Computed values

NbSnPt$_{2}$S$_{8}$ [C2/m]
functional: r2SCAN
N(E) within ~0.4 eV of E$_{F}$: 0.196 states/eV per atom

Pt3Bi2Se2 [I213], Pd substituting for Pt, 1 in 12
functional: r2SCAN+SOC
N(E) within ~0.4 eV of E$_{F}$: 0.298 states/eV per atom

Rh$_{3}$Co$_{7}$ [P-6m2], substitutional Ru on the Co site (site 2 of 4), with 14.3% ruthenium
functional: HSE03
N(E) within ~0.4 eV of E$_{F}$: 0.452 states/eV per atom
spin polarisation near the Fermi level: -23.93 %
total magnetic moment per cell: 15.86 μB
maximum site-projected spin moment: 2.343 μB

Y6GeTe3Se2 [C2/m]
functional: PBEsol
N(E) within ~0.4 eV of E$_{F}$: 0.399 states/eV per atom